First-principles data

We ran HSE06 hybrid DFT on sulfur at the selenium position (next to 1 Cu and 2 In) in CuIn₄AlSe₈ [P-42m] (1 in 16) (remark: doubtful: it includes the strain energy of another functional's geometry) and found that its substitution energy E_sub is 0.0 eV.
When the (10-10) VMoSi surface [P-62m] (17.2 Å film) is calculated with DFT-LDA, the WF is 5.0 eV.
When the (010) HgSnS surface [P2₁/m] (6.0 Å film) is calculated with r2SCAN meta-GGA (remark: doubtful: it includes the strain energy of another functional's geometry), the surface energy γ is 0.2 J/m².
In the lab, SrHfO3 (cubic perovskite, Pm-3m) shows a band gap of 6.1 eV. We ran WC on tetragonal strontium hafnate and found that its theoretical widest DOS gap near the Fermi level EF is 4.028 eV and its theoretical E_LUMO − E_HOMO is 4.028 eV.
When a 2D slab of ZrNb₂Te₆ [C2/m] (2 layers) is calculated with HLE17, the theoretical electronic band gap is 0.0 eV.
We ran HISS on SrScAgSeTe₂ [Cmcm] and found that its theoretical widest DOS gap near the Fermi level EF is 1.671 eV and its theoretical E_LUMO − E_HOMO is 1.671 eV.
When zirconium at the tantalum position in Ta₂NbB₆ [P-31m] (1 in 6) is calculated with r2SCAN meta-GGA, the density of states N(E) averaged over approximately EF ± 0.4 eV is 0.296 states/eV per atom.
We ran optB88-vdW on Sr₂Cu₂BiSb [C2/m] (remark: doubtful: it includes the strain energy of another functional's geometry) and found that its E_form is -0.7 eV atom⁻¹.
We ran GGA-PBEsol on the (110) Nb₂CrRuN₂ surface [P4mm] (6.4 Å film) and found that its density of states N(E) averaged over approximately EF ± 0.2 eV is 0.797 states/eV per atom.
We ran GGA-PBEsol on the (10-10) NiWP₂ surface [P6₃/mmc] (5.7 Å film) and found that its WF is 5.0 eV.
When RhAl8 [I4/mmm] is calculated with HSEsol, the theoretical electronic band gap is 0.0 eV.
When a film with its surfaces parallel to the (001) planes of PtPd₃Ag₂ (about 8 Å thick (on the ordered crystal's own axes), with Au for the outermost Ag) is calculated with MS-B86bl, the WF is 5.0 eV.
When a neutral H interstitial in ZrVSi2O7 [C2] (33-atom cell) is calculated with PBEsol+SOC, the cell spin magnetic moment is 7.999 Bohr magnetons, the maximum spin magnetic moment on a single atom is 2.371 Bohr magnetons and the maximum absolute local orbital moment is 0.064 Bohr magnetons.
We ran HSE06 hybrid DFT on Sc₄As₃Se [Cmmm] and found that its density of states N(E) averaged over approximately EF ± 0.4 eV is 0.214 states/eV per atom.
When the (010) NiPS surface [P2₁/c] (5.5 Å film) is calculated with MACE-MPA-0 (machine-learned potential), the surface energy γ is 0.4 J/m².
We ran GW (G0W0 from PBEsol) on barium at the strontium position in Sr₆TiO₈ [Fm-3m] (1 in 12) and found that its theoretical widest DOS gap near the Fermi level EF is 4.194 eV and its theoretical E_LUMO − E_HOMO is 4.194 eV.